Calculations on the Ca + Ga system (two neutral atoms in free space) (lowest-lying state found, unrestricted orbitals) with scalar-relativistic LDA (remark: unlike r2SCAN's) yield a net unpaired electron count at an internuclear distance of 0.45 Å of 3, a net unpaired electron count at an internuclear distance of 1 Å of 1 and a net unpaired electron count at an internuclear distance of 2.6 Å of 1.

With scalar-relativistic Hartree-Fock, we obtain for the Fe + Te system (two neutral atoms in free space) (lowest-lying state found, unrestricted orbitals) (remark: unlike r2SCAN's) a net unpaired electron count at an internuclear distance of 1 Å of 0.00, a net unpaired electron count at an internuclear distance of 1.2 Å of 4 and a net unpaired electron count at an internuclear distance of 1.5 Å of 4.

Calculations on an isolated pair of neutral Fe and Ag atoms (lowest electronic state found, spin-unrestricted) with scalar-relativistic r²SCAN yield a net unpaired electron count at an internuclear distance of 1.4 Å of 3, a net unpaired electron count at an internuclear distance of 1.5 Å of 5, a net unpaired electron count at an internuclear distance of 1.6 Å of 5 and a net unpaired electron count at an internuclear distance of 1.8 Å of 5.

With scalar-relativistic ωB97M-V, we obtain for the N + Ta system (two neutral atoms in free space) (lowest-lying state found, unrestricted orbitals) (remark: unlike r2SCAN's) a net unpaired electron count at an internuclear distance of 0.5 Å of 0.00, a net unpaired electron count at an internuclear distance of 0.8 Å of 2 and a net unpaired electron count at an internuclear distance of 1.2 Å of 0.00.

With scalar-relativistic LDA, we obtain for the Se + W system (two neutral atoms in free space) (lowest-lying state found, unrestricted orbitals) (remark: unlike r2SCAN's) a net unpaired electron count at an internuclear distance of 0.4 Å of 0.00, a net unpaired electron count at an internuclear distance of 1.3 Å of 2, a net unpaired electron count at an internuclear distance of 1.4 Å of 2, a net unpaired electron count at an internuclear distance of 1.5 Å of 2, a net unpaired electron count at an internuclear distance of 1.6 Å of 2 and a net unpaired electron count at an internuclear distance of 1.8 Å of 2.

Calculations on the Na + La system (two neutral atoms in free space) (lowest-lying state found, unrestricted orbitals) with scalar-relativistic LDA (remark: unlike r2SCAN's) yield a net unpaired electron count at an internuclear distance of 0.5 Å of 0.00, a net unpaired electron count at an internuclear distance of 0.8 Å of 2, a net unpaired electron count at an internuclear distance of 0.9 Å of 2, a net unpaired electron count at an internuclear distance of 1 Å of 2 and a net unpaired electron count at an internuclear distance of 1.1 Å of 2.

Calculations on an isolated pair of neutral B and P atoms (lowest electronic state found, spin-unrestricted) with scalar-relativistic r²SCAN (remark: spin-contaminated, so the true ground state's may differ) yield a net unpaired electron count at an internuclear distance of 0.15 Å of 0.00.

Calculations on the Cu + Y system (two neutral atoms in free space) (lowest-lying state found, unrestricted orbitals) with scalar-relativistic r²SCAN yield a net unpaired electron count at an internuclear distance of 0.25 Å of 0.00, a net unpaired electron count at an internuclear distance of 0.3 Å of 0.00, a net unpaired electron count at an internuclear distance of 0.35 Å of 0.00, a net unpaired electron count at an internuclear distance of 0.4 Å of 0.00, a net unpaired electron count at an internuclear distance of 0.45 Å of 0.00 and a net unpaired electron count at an internuclear distance of 0.5 Å of 0.00.

Calculations on a homonuclear pair of neutral bismuth atoms in isolation (lowest-lying state found, unrestricted orbitals) with scalar-relativistic PBE0 (remark: unlike r2SCAN's) yield a net unpaired electron count at an internuclear distance of 0.7 Å of 4.

Calculations on the B + Ca system (two neutral atoms in free space) (lowest-lying state found, unrestricted orbitals) with scalar-relativistic r²SCAN yield a net unpaired electron count at an internuclear distance of 0.35 Å of 1, a net unpaired electron count at an internuclear distance of 0.4 Å of 1, a net unpaired electron count at an internuclear distance of 0.45 Å of 1, a net unpaired electron count at an internuclear distance of 0.5 Å of 1, a net unpaired electron count at an internuclear distance of 0.6 Å of 1 and a net unpaired electron count at an internuclear distance of 0.7 Å of 1.

Calculations on the Y + Zr system (two neutral atoms in free space) (lowest-lying state found, unrestricted orbitals) with scalar-relativistic r²SCAN yield a net unpaired electron count at an internuclear distance of 1.3 Å of 3, a net unpaired electron count at an internuclear distance of 1.4 Å of 3, a net unpaired electron count at an internuclear distance of 1.5 Å of 3, a net unpaired electron count at an internuclear distance of 1.6 Å of 3, a net unpaired electron count at an internuclear distance of 1.8 Å of 1 and a net unpaired electron count at an internuclear distance of 2 Å of 1.

With scalar-relativistic r²SCAN, we obtain for the Co + Cs system (two neutral atoms in free space) (lowest-lying state found, unrestricted orbitals) a net unpaired electron count at an internuclear distance of 0.3 Å of 2, a net unpaired electron count at an internuclear distance of 0.35 Å of 2, a net unpaired electron count at an internuclear distance of 0.45 Å of 2, a net unpaired electron count at an internuclear distance of 0.6 Å of 2, a net unpaired electron count at an internuclear distance of 0.7 Å of 0.00 and a net unpaired electron count at an internuclear distance of 0.8 Å of 0.00.

Calculations on the Cl + Lu system (two neutral atoms in free space) (lowest-lying state found, unrestricted orbitals) with scalar-relativistic Hartree-Fock (remark: unlike r2SCAN's) yield a net unpaired electron count at an internuclear distance of 1 Å of 4, a net unpaired electron count at an internuclear distance of 1.1 Å of 4 and a net unpaired electron count at an internuclear distance of 1.2 Å of 4.

With scalar-relativistic CCSD(T), we obtain for the Y + Nb system (two neutral atoms in free space) (lowest-lying state found, unrestricted orbitals) (remark: unlike r2SCAN's) a net unpaired electron count at an internuclear distance of 0.3 Å of 2, a net unpaired electron count at an internuclear distance of 1.3 Å of 2, a net unpaired electron count at an internuclear distance of 1.4 Å of 2, a net unpaired electron count at an internuclear distance of 1.5 Å of 2 and a net unpaired electron count at an internuclear distance of 1.6 Å of 2.

Calculations on an isolated pair of neutral K and Ni atoms (lowest electronic state found, spin-unrestricted) with scalar-relativistic r²SCAN yield a net unpaired electron count at an internuclear distance of 0.5 Å of 1, a net unpaired electron count at an internuclear distance of 0.6 Å of 1, a net unpaired electron count at an internuclear distance of 0.7 Å of 1, a net unpaired electron count at an internuclear distance of 0.8 Å of 1, a net unpaired electron count at an internuclear distance of 0.9 Å of 1 and a net unpaired electron count at an internuclear distance of 1 Å of 1.

With scalar-relativistic r²SCAN, we obtain for the Ta + Au system (two neutral atoms in free space) (lowest-lying state found, unrestricted orbitals) a net unpaired electron count at an internuclear distance of 1 Å of 4, a net unpaired electron count at an internuclear distance of 1.1 Å of 4, a net unpaired electron count at an internuclear distance of 1.2 Å of 4, a net unpaired electron count at an internuclear distance of 1.3 Å of 4, a net unpaired electron count at an internuclear distance of 1.4 Å of 4 and a net unpaired electron count at an internuclear distance of 1.5 Å of 4.

With scalar-relativistic ωB97M-V, we obtain for an isolated pair of neutral Fe and Sb atoms (lowest electronic state found, spin-unrestricted) (remark: unlike r2SCAN's) a net unpaired electron count at an internuclear distance of 0.6 Å of 1, a net unpaired electron count at an internuclear distance of 1 Å of 1, a net unpaired electron count at an internuclear distance of 1.2 Å of 3, a net unpaired electron count at an internuclear distance of 1.8 Å of 1, a net unpaired electron count at an internuclear distance of 2 Å of 3 and a net unpaired electron count at an internuclear distance of 2.2 Å of 1.

Calculations on an isolated pair of neutral Cl and Re atoms (lowest electronic state found, spin-unrestricted) with scalar-relativistic Hartree-Fock (remark: unlike r2SCAN's) yield a net unpaired electron count at an internuclear distance of 1.1 Å of 2, a net unpaired electron count at an internuclear distance of 1.3 Å of 2, a net unpaired electron count at an internuclear distance of 1.4 Å of 4 and a net unpaired electron count at an internuclear distance of 2 Å of 6.

With scalar-relativistic LDA, we obtain for the He + Zn system (two neutral atoms in free space) (lowest-lying state found, unrestricted orbitals) (remark: unlike r2SCAN's) a net unpaired electron count at an internuclear distance of 0.4 Å of 0.00, a net unpaired electron count at an internuclear distance of 0.45 Å of 0.00 and a net unpaired electron count at an internuclear distance of 0.5 Å of 0.00.

With scalar-relativistic r²SCAN, we obtain for an isolated pair of neutral Sc and Y atoms (lowest electronic state found, spin-unrestricted) a net unpaired electron count at an internuclear distance of 0.25 Å of 2, a net unpaired electron count at an internuclear distance of 0.3 Å of 4, a net unpaired electron count at an internuclear distance of 0.35 Å of 2, a net unpaired electron count at an internuclear distance of 0.4 Å of 2, a net unpaired electron count at an internuclear distance of 0.45 Å of 2 and a net unpaired electron count at an internuclear distance of 0.5 Å of 2.

With scalar-relativistic CCSD(T), we obtain for the Na + Sb system (two neutral atoms in free space) (lowest-lying state found, unrestricted orbitals) (remark: unlike r2SCAN's) a net unpaired electron count at an internuclear distance of 0.3 Å of 0.00 and a net unpaired electron count at an internuclear distance of 1.6 Å of 0.00.

With scalar-relativistic Hartree-Fock, we obtain for the Y + Re system (two neutral atoms in free space) (lowest-lying state found, unrestricted orbitals) (remark: unlike r2SCAN's) a net unpaired electron count at an internuclear distance of 1.6 Å of 2, a net unpaired electron count at an internuclear distance of 2 Å of 4 and a net unpaired electron count at an internuclear distance of 2.2 Å of 4.

With scalar-relativistic r²SCAN, we obtain for the Zn + Nb system (two neutral atoms in free space) (lowest-lying state found, unrestricted orbitals) a net unpaired electron count at an internuclear distance of 0.3 Å of 3, a net unpaired electron count at an internuclear distance of 0.35 Å of 3, a net unpaired electron count at an internuclear distance of 0.4 Å of 3, a net unpaired electron count at an internuclear distance of 0.45 Å of 1, a net unpaired electron count at an internuclear distance of 0.5 Å of 1 and a net unpaired electron count at an internuclear distance of 0.6 Å of 3.

With scalar-relativistic Hartree-Fock, we obtain for an isolated pair of neutral Cs and Pt atoms (lowest electronic state found, spin-unrestricted) (remark: unlike r2SCAN's) a net unpaired electron count at an internuclear distance of 0.9 Å of 3.

With scalar-relativistic r²SCAN, we obtain for an isolated pair of neutral Ca and Tl atoms (lowest electronic state found, spin-unrestricted) a net unpaired electron count at an internuclear distance of 2.2 Å of 3, a net unpaired electron count at an internuclear distance of 2.4 Å of 3 and a net unpaired electron count at an internuclear distance of 2.6 Å of 3.

With scalar-relativistic r²SCAN, we obtain for the F + Al system (two neutral atoms in free space) (lowest-lying state found, unrestricted orbitals) a net unpaired electron count at an internuclear distance of 0.4 Å of 2, a net unpaired electron count at an internuclear distance of 0.45 Å of 2, a net unpaired electron count at an internuclear distance of 0.5 Å of 2, a net unpaired electron count at an internuclear distance of 0.6 Å of 2, a net unpaired electron count at an internuclear distance of 0.7 Å of 2 and a net unpaired electron count at an internuclear distance of 0.8 Å of 0.00.

With scalar-relativistic MP2, we obtain for the H + Ru system (two neutral atoms in free space) (lowest-lying state found, unrestricted orbitals) (remark: unlike r2SCAN's) a net unpaired electron count at an internuclear distance of 0.05 Å of 1, a net unpaired electron count at an internuclear distance of 0.07 Å of 1, a net unpaired electron count at an internuclear distance of 0.1 Å of 1, a net unpaired electron count at an internuclear distance of 0.125 Å of 1, a net unpaired electron count at an internuclear distance of 0.15 Å of 1 and a net unpaired electron count at an internuclear distance of 0.2 Å of 1.

With scalar-relativistic r²SCAN, we obtain for the Ge + Hf system (two neutral atoms in free space) (lowest-lying state found, unrestricted orbitals) (remark: spin-contaminated, so the true ground state's may differ) a net unpaired electron count at an internuclear distance of 1.4 Å of 0.00, a net unpaired electron count at an internuclear distance of 1.5 Å of 0.00, a net unpaired electron count at an internuclear distance of 1.6 Å of 0.00, a net unpaired electron count at an internuclear distance of 1.8 Å of 0.00 and a net unpaired electron count at an internuclear distance of 2 Å of 0.00.

With scalar-relativistic r²SCAN, we obtain for an isolated pair of neutral F and Y atoms (lowest electronic state found, spin-unrestricted) (remark: spin-contaminated, so the true ground state's may differ) a net unpaired electron count at an internuclear distance of 0.3 Å of 0.00, a net unpaired electron count at an internuclear distance of 0.35 Å of 0.00, a net unpaired electron count at an internuclear distance of 0.4 Å of 0.00, a net unpaired electron count at an internuclear distance of 0.45 Å of 0.00, a net unpaired electron count at an internuclear distance of 0.5 Å of 0.00 and a net unpaired electron count at an internuclear distance of 0.6 Å of 0.00.

Calculations on the Sn + Ba system (two neutral atoms in free space) (lowest-lying state found, unrestricted orbitals) with scalar-relativistic r²SCAN yield a net unpaired electron count at an internuclear distance of 1.5 Å of 0.00, a net unpaired electron count at an internuclear distance of 1.6 Å of 0.00, a net unpaired electron count at an internuclear distance of 1.8 Å of 0.00, a net unpaired electron count at an internuclear distance of 2 Å of 0.00, a net unpaired electron count at an internuclear distance of 2.2 Å of 0.00 and a net unpaired electron count at an internuclear distance of 2.4 Å of 0.00.

Calculations on the Cd + W system (two neutral atoms in free space) (lowest-lying state found, unrestricted orbitals) with scalar-relativistic PBE0 (remark: unlike r2SCAN's) yield a net unpaired electron count at an internuclear distance of 1.1 Å of 2.

With scalar-relativistic CCSD(T), we obtain for the Tc + Cs system (two neutral atoms in free space) (lowest-lying state found, unrestricted orbitals) (remark: unlike r2SCAN's) a net unpaired electron count at an internuclear distance of 0.5 Å of 2, a net unpaired electron count at an internuclear distance of 0.6 Å of 0.00, a net unpaired electron count at an internuclear distance of 1.8 Å of 2 and a net unpaired electron count at an internuclear distance of 2 Å of 2.